crystal  space group  case  functional  surface energy σ [J m⁻²]
Tl3SiTe3  P-1  (1-10) surface  r2SCAN+rVV10  0.28
double perovskite Ca2ScTaO6  -  (010) face  PBEsol  1.32
intermetallic Ti3Nb2Ga3  P63/mcm, no. 193  (11-21) face  r2SCAN  2.27
Lu3Pt4  R-3  (4-3-11) surface  r2SCAN  1.39
calcium lutetium niobium oxide Ca2LuNbO6  P21/c, no. 14  (010) face  r2SCAN  1.30
zinc nickel oxide Zn2Ni11O13  Immm, no. 71  (011) face  r2SCAN+U  1.31
hafnium zirconium nitride Hf4Zr3N8  C2/m, no. 12  (001) face  r2SCAN  1.56
intermetallic ErIrSn  P-62m, no. 189  (20-21) face  r2SCAN  1.38